DFT results

- HF-treated TiO2 anatase (001) (bare before treatment, 1.6 HF/nm² adsorbed), 1.28 nm² cell: HSE06//r2SCAN+rVV10 (remark: a rebuilt layer, which a real surface needn't reach; the starting surface has a lower form) surface-modification-induced change in vacuum level relative to the electrostatic potential at the slab center 0.90 eV